Bi11CrF36 in C2 was studied in GGA-PBEsol, where its calculated band gap equals 1.58 eV.